{"formula": "Al₂CuNiPr₂", "sg": "Pm", "xc": "DFT (PBE)", "remark": "4f levels left out", "computed band gap on the k-point mesh, which may exceed the true gap (0 if below 0.1 eV) [eV]": 0.00}
{"formula": "Au₃Li", "sg": "I4/mmm", "case": "+2.25% biaxial strain in the (001) plane", "xc": "PET-MAD-S 1.6 (machine-learned potential)", "total energy per atom referenced to zero strain [meV atom⁻¹]": 4.045, "direction-averaged in-plane stress σip (positive for tension) [GPa]": 1.489}